1. ordered InGa0.5Al0.5O3 [R3], neutral antisite gallium on the indium sublattice (site 1 of 2), 40-atom cell, from the pure elements: r²SCAN (remark: doubtful: it includes the strain energy of another functional's geometry) defect formation energy -0.15 eV
2. Rh3YC [Pm-3m], neutral carbon vacancy defect, 40-atom cell, from the pure elements: r²SCAN defect formation energy -0.24 eV
3. 1T-titanium(IV) selenide [P-3m1], neutral titanium vacancy defect, 27-atom cell, Ti-rich: PBE+D3(BJ) defect formation energy 5.48 eV
4. ordered Sb2Se1.5Te1.5 [P-1], neutral tellurium vacancy defect (6-fold site), 30-atom cell, from the pure elements: GGA-PBEsol defect formation energy 1.69 eV
5. SrC2-II [C2/c], neutral C vacancy, 24-atom cell, Sr-rich: GGA-PBE defect formation energy 3.13 eV
6. Li [Im-3m], neutral Li vacancy, 54-atom cell, from the pure elements: WC defect formation energy 0.58 eV [observed: Li (Im-3m): vacancy formation energy 0.48 eV (high end of differing experimental values)]
7. RhLaSi3 [I4mm], neutral antisite rhodium on the silicon sublattice (5-fold site), 25-atom cell, from the pure elements: PET-OMAD-S (machine-learned potential) (remark: doubtful: a label or description may not fit the structure that was computed) defect formation energy -0.18 eV
8. ordered Ge0.5Si0.5O2 [C222_1], neutral oxygen vacancy defect (site 1 of 2), 24-atom cell, from the pure elements: vdW-DF-cx defect formation energy 3.85 eV
9. GaInNAs [P3m1], neutral interstitial oxygen, 36-atom cell, from the pure elements: SevenNet-0 (machine-learned potential) defect formation energy -1.12 eV
10. Al2NP [P3m1], neutral antisite phosphorus on the aluminum sublattice (3-fold site), 36-atom cell, from the pure elements: LDA (remark: doubtful: it includes the strain energy of another functional's geometry) defect formation energy 2.96 eV
11. galena (lead monosulfide) [Fm-3m], neutral lead vacancy defect, 32-atom cell, S-rich: r²SCAN defect formation energy 1.39 eV
12. K3B2Nb3O12 [P-62m], neutral boron vacancy defect, 40-atom cell, from the pure elements: SevenNet-l3i5+D3(BJ) (machine-learned potential) defect formation energy 10.61 eV
13. Al3As2Sb [P3m1], neutral antisite aluminum on the antimony sublattice, 24-atom cell, from the pure elements: r²SCAN (remark: doubtful: it includes the strain energy of another functional's geometry) defect formation energy 2.20 eV
14. In3GaN4 [P3m1], neutral Ga interstitial, 32-atom cell, from the pure elements: r2SCAN+D3(BJ) (remark: doubtful: it includes the strain energy of another functional's geometry) defect formation energy 4.60 eV
15. O3-NaScO2 [R-3m], neutral O vacancy, 28-atom cell, from the pure elements: BLYP (remark: doubtful: it includes the strain energy of another functional's geometry) defect formation energy 6.93 eV
16. Al3PAsSb [Cm], neutral aluminum vacancy defect (next to 1 As, 1 P and 2 Sb), 54-atom cell, from the pure elements: GGA-PBEsol (remark: doubtful) defect formation energy 2.69 eV
17. MoHfC [P3m1], neutral hafnium vacancy defect, 27-atom cell, from the pure elements: PET-OMat-S (machine-learned potential) defect formation energy 4.64 eV
18. SnSi4C3Ge2 [P3m1], neutral silicon vacancy defect (site 3 of 4), 30-atom cell, from the pure elements: optB88-vdW (remark: doubtful: it includes the strain energy of another functional's geometry) defect formation energy 2.00 eV
19. AlGaO3 [Cm], neutral oxygen interstitial, 30-atom cell, from the pure elements: revPBE (remark: doubtful: it includes the strain energy of another functional's geometry) defect formation energy 2.88 eV
20. baddeleyite-type hafnium(IV) oxide, neutral oxygen vacancy defect (3-fold site), 24-atom cell, Hf-rich: rVV10 (remark: doubtful: it includes the strain energy of another functional's geometry) defect formation energy 1.14 eV
21. Ni3Si [Pm-3m], neutral Si-on-Ni antisite, 32-atom cell, Si-rich: LDA (remark: doubtful: it includes the strain energy of another functional's geometry) defect formation energy -0.54 eV
22. ordered In0.5Ga0.5As [R3m], neutral arsenic vacancy defect (next to 1 Ga and 3 In), 32-atom cell, from the pure elements: MACE-MPA-0 (machine-learned potential) defect formation energy 1.58 eV
23. TaScBa2O6 [P4/mmm], neutral antisite scandium on the barium sublattice, 30-atom cell, from the pure elements: LDA (remark: doubtful: it includes the strain energy of another functional's geometry) defect formation energy 1.16 eV
24. CaMg2 [P63/mmc], neutral Mg-on-Ca antisite, 36-atom cell, Mg-rich: LDA (remark: doubtful: it includes the strain energy of another functional's geometry) defect formation energy 0.37 eV